First-principles data

CsSnS3, (110) film, about 7 Å thick, with Se for the outermost S by HSE06 -> CBM depth below vacuum 2.78 eV
BiRhO₃ (space group #62), (001) facet, 10.6 Å slab by PBEsol (remark: doubtful: the cells may differ in a second way, such as a distortion that only some of them made, so their differences needn't come from the stated change) -> CBM depth below vacuum 4.42 eV
SrTiSb₂ (space group #166), (11-20) facet, 4.1 Å slab by PBEsol -> CBM depth below vacuum 3.51 eV
AcTlSe₂ (space group #166), (11-20) facet, 13.5 Å slab by BEEF-vdW -> CBM depth below vacuum 2.82 eV